Compound; Space group; Case; Functional; Result; observed
rhombohedral TlAgMnSnCl₆; R3; -; HSE06 hybrid DFT; "threshold energy for strong absorption (10 per micrometer) 4.467 eV; reflectance at 589 nm 11.67 %; n(589 nm) 2.038; extinction coefficient at 589 nm 0.000; n(193 nm) 2.232; extinction coefficient at 193 nm 0.791"; -
thortveitite-type Sc2Ge2O7; C2/m; at 6 GPa; BEEF-vdW; "threshold energy for strong absorption (10 per micrometer) 4.914 eV; reflectance at 589 nm 11.14 %; n(589 nm) 2.002; extinction coefficient at 589 nm 0.000; n(193 nm) 2.312; extinction coefficient at 193 nm 1.036"; Sc2Ge2O7 (C2/m) at ambient pressure: refractive index 1.847
tetragonal TaVP₂O₁₀; P4mm; at 4 GPa; DFT (PBEsol); "threshold energy for strong absorption (10 per micrometer) 2.177 eV; reflectance at 589 nm 21.70 %; n(589 nm) 2.670; extinction coefficient at 589 nm 0.413; n(193 nm) 1.525; extinction coefficient at 193 nm 1.123"; -
trigonal BaPb₂Te₃; P3̄m1; +1% biaxial strain in the (0001) plane; DFT (PBEsol); "threshold energy for strong absorption (10 per micrometer) 1.741 eV; reflectance at 589 nm 52.42 %; n(589 nm) 5.730; extinction coefficient at 589 nm 1.697; n(193 nm) 1.289; extinction coefficient at 193 nm 1.256"; -
Ba5BiPO2; Cm; -; DFT (PBEsol); "threshold energy for strong absorption (10 per micrometer) 1.669 eV; reflectance at 589 nm 39.72 %; n(589 nm) 3.658; extinction coefficient at 589 nm 1.605; n(193 nm) 1.295; extinction coefficient at 193 nm 1.288"; -
NaZrPO5; C2/c; +3.6% biaxial strain in the (001) plane; HSE06 hybrid DFT; "threshold energy for strong absorption (10 per micrometer) 6.348 eV; reflectance at 589 nm 7.042 %; n(589 nm) 1.722; extinction coefficient at 589 nm 0.000; n(193 nm) 2.467"; -
cinnabar CdTe; P3121; +1.2% shear strain between [11-20] and [0001]; DFT (PBEsol); "threshold energy for strong absorption (10 per micrometer) 2.088 eV; reflectance at 589 nm 42.98 %; n(589 nm) 4.751; extinction coefficient at 589 nm 0.504; n(193 nm) 1.081; extinction coefficient at 193 nm 1.967"; unstrained CdTe (F-43m): refractive index 2.75 (at 1400 nm)
trigonal manganese selenide; P3̄m1; +2% biaxial strain in the (0001) plane, other dimensions held; r2SCAN+rVV10; "threshold energy for strong absorption (10 per micrometer) 2.526 eV; reflectance at 589 nm 24.81 %; n(589 nm) 2.980; extinction coefficient at 589 nm 0.115; n(193 nm) 2.299; extinction coefficient at 193 nm 1.665"; unstrained MnSe (cubic, Fm-3m): refractive index 2.697
orthorhombic selenium dioxide; Pmc2₁; -; GAM; "threshold energy for strong absorption (10 per micrometer) 4.253 eV; reflectance at 589 nm 13.47 %; n(589 nm) 2.160; extinction coefficient at 589 nm 0.000; n(193 nm) 1.853; extinction coefficient at 193 nm 1.335"; SeO2 (P42/mbc): refractive index 1.76 (at 589 nm)
monoclinic MgCdAgInS₄; Cm; +5.4% shear strain between [001] and [010]; HSEsol; "threshold energy for strong absorption (10 per micrometer) 3.725 eV; reflectance at 589 nm 17.27 %; n(589 nm) 2.413; extinction coefficient at 589 nm 0.138; n(193 nm) 2.385; extinction coefficient at 193 nm 1.379"; -
YBiCu2Te4; P2/m; -; SCAN0; "threshold energy for strong absorption (10 per micrometer) 3.004 eV; reflectance at 589 nm 31.75 %; n(589 nm) 3.581; extinction coefficient at 589 nm 0.000; n(193 nm) 1.590; extinction coefficient at 193 nm 2.128"; -
triclinic Ir₈Te₅S₇; P1; -1.2% biaxial strain in the (001) plane; PBE0-1/3; "threshold energy for strong absorption (10 per micrometer) 2.324 eV; reflectance at 589 nm 40.79 %; n(589 nm) 4.529; extinction coefficient at 589 nm 0.159; n(193 nm) 2.186; extinction coefficient at 193 nm 2.469"; -
monoclinic silicon tetrachloride; C2/c; -; rev-vdW-DF2; "threshold energy for strong absorption (10 per micrometer) 5.906 eV; reflectance at 589 nm 8.172 %; n(589 nm) 1.801; extinction coefficient at 589 nm 0.000; n(193 nm) 2.374; extinction coefficient at 193 nm 0.232"; -
tetragonal Be₄MgTe₅; I4̄m2; -; mBJ; "threshold energy for strong absorption (10 per micrometer) 4.090 eV; reflectance at 589 nm 20.65 %; n(589 nm) 2.666; extinction coefficient at 589 nm 0.000; n(193 nm) 1.726; extinction coefficient at 193 nm 2.961"; -
Y2Se3; P-3m1; -; QSGW; "threshold energy for strong absorption (10 per micrometer) 2.989 eV; reflectance at 589 nm 25.99 %; n(589 nm) 3.080; extinction coefficient at 589 nm 0.000; n(193 nm) 2.230; extinction coefficient at 193 nm 2.131"; -
monoclinic FrNa₂LiCu₂P₂; C2/m; at 3 GPa; DFT (PBEsol); "threshold energy for strong absorption (10 per micrometer) 1.262 eV; reflectance at 589 nm 35.29 %; n(589 nm) 3.474; extinction coefficient at 589 nm 1.207; n(193 nm) 1.262; extinction coefficient at 193 nm 1.303"; -
orthorhombic germanium telluride; -; -; DFT-LDA; "threshold energy for strong absorption (10 per micrometer) 0.777 eV; reflectance at 589 nm 72.75 %; n(589 nm) 4.063; extinction coefficient at 589 nm 5.832; n(193 nm) 1.405; extinction coefficient at 193 nm 1.994"; GeTe (distorted rock-salt, R3m): refractive index 6 (electronic part, low-frequency (long-wavelength) limit)
chalcopyrite ZnSnP2; I-42d; +2% biaxial strain in the (001) plane; HSE06 hybrid DFT; "threshold energy for strong absorption (10 per micrometer) 2.611 eV; reflectance at 589 nm 29.96 %; n(589 nm) 3.410; extinction coefficient at 589 nm 0.160; n(193 nm) 1.865; extinction coefficient at 193 nm 2.689"; -
rhombohedral TiZr₃S₆Se₂; R3̄m; -; r2SCAN meta-GGA; "threshold energy for strong absorption (10 per micrometer) 1.655 eV; reflectance at 589 nm 42.36 %; n(589 nm) 3.612; extinction coefficient at 589 nm 1.948; n(193 nm) 1.634; extinction coefficient at 193 nm 1.768"; -
monoclinic Pd₂PtCd₂O₈; C2/m; -; r2SCAN meta-GGA; "threshold energy for strong absorption (10 per micrometer) 1.907 eV; reflectance at 589 nm 30.32 %; n(589 nm) 3.257; extinction coefficient at 589 nm 0.758; n(193 nm) 1.229; extinction coefficient at 193 nm 1.859"; -